Simulation summary

[r2SCAN with semicore states] amorphous In-Ga-Zn-O (In:Ga:Zn = 3:2:1), Ga atom (bonded to 4 O at 1.83 to 1.91 Å), quenched sample no. 4, free of defects (remark: such values missed their lab check; a learned potential made the glass): ⁷¹Ga quadrupole coupling C_Q (eQV_zz/h) = 28.3 MHz
[r2SCAN] amorphous In-Ga-Zn-O (In:Ga:Zn = 1:4:1), Ga atom (bonded to 4 O; 3.61 Å from the defect) at an O vacancy (charge +2; the missing O was bonded to 1 In and 2 Ga; nearest metals Ga at 2.1 Å, In at 2.1 Å, Ga at 2.6 Å, Ga at 3.0 Å and In at 3.5 Å) (remark: such values missed their lab check; a learned potential made the glass): ⁷¹Ga quadrupole coupling C_Q (eQV_zz/h) = 17.1 MHz, electric field gradient asymmetry parameter = 0.86
[r2SCAN with semicore states] a-Ga-Zn-O (cation ratio Ga:Zn = 1:5), Ga atom (bonded to 4 O at 1.81 to 1.87 Å) (the highest in coupling of 3 such), quenched sample no. 6, free of defects (remark: such values missed their lab check; a learned potential made the glass): ⁷¹Ga quadrupole coupling C_Q (eQV_zz/h) = 18.9 MHz
[r2SCAN] a-Ga-Zn-O (cation ratio Ga:Zn = 1:2), Ga atom (bonded to 4 O; 2.71 Å from the defect) at interstitial H (charge -1; as a hydroxyl; nearest metals Zn at 2.5 Å, Ga at 2.5 Å, Zn at 2.6 Å, Ga at 2.7 Å and Zn at 2.8 Å) (remark: such values missed their lab check; a learned potential made the glass; it may ionize in a larger cell; metals trap two of the electrons, and in HSE06 such forms are almost never as stable as charge +1): ⁷¹Ga quadrupole coupling C_Q (eQV_zz/h) = 9.4 MHz, electric field gradient asymmetry parameter = 0.67